Ca2Cu8SbAs3 (space group #38)
functional: DFT-r2SCAN
formation energy per atom: -0.38 eV atom⁻¹

rubidium tetrabromoaurate(III) (space group #14), (001)-oriented surface, t_film = 8.7 Å
functional: DFT-r2SCAN
electron affinity χ: 5.29 eV

Sc2NiAg (space group P4/mmm), (110) surface, 6.7 Å film
functional: r2SCAN+rVV10
E_surf: 1.45 J/m²

BaIr2BAs (space group I4mm), (100) surface, 9.9 Å film
functional: DFT-HSE06
work function Φ: 3.69 eV